Cu8Al3 (space group C2/m), Pb substituting for Al (next to 1 Al and 11 Cu), 16.7% Pb; LDA; D(E) averaged from about 0.4 eV below to about 0.4 eV above E_F 0.269 states/eV per atom
D019 WIr3, Pd atom occupying an Ir lattice site, on 1 of 18 sublattice sites; r²SCAN; D(E) averaged from about 0.4 eV below to about 0.4 eV above E_F 0.572 states/eV per atom
Ta2NbMoSe8 (space group Imm2), P substituting for Se (site 4 of 4), 1 in 16; rVV10 (remark: doubtful: the cells may differ in a second way, such as a distortion that only some of them made, so their differences needn't come from the stated change); D(E) averaged from about 0.4 eV below to about 0.4 eV above E_F 0.589 states/eV per atom
Nb7Pt (space group No. 166), Au atom occupying a Pt lattice site, on 1 of 4 sublattice sites; r²SCAN; D(E) averaged from about 0.4 eV below to about 0.4 eV above E_F 0.797 states/eV per atom
HfCrAs (space group No. 157), Mo atom occupying a Cr lattice site, on 1 of 9 sublattice sites; SOGGA; D(E) averaged from about 0.4 eV below to about 0.4 eV above E_F 0.713 states/eV per atom
TaNbW4Mo2 (space group P-4m2); HISS; D(E) averaged from about 0.4 eV below to about 0.4 eV above E_F 0.344 states/eV per atom
TaNbW2S8 (space group No. 187); GFN1-xTB (tight binding); D(E) averaged from about 0.4 eV below to about 0.4 eV above E_F 0.485 states/eV per atom
LaYIn6 (space group No. 123), Sr atom occupying a La lattice site, on 1 of 4 sublattice sites; HSE; D(E) averaged from about 0.4 eV below to about 0.4 eV above E_F 0.397 states/eV per atom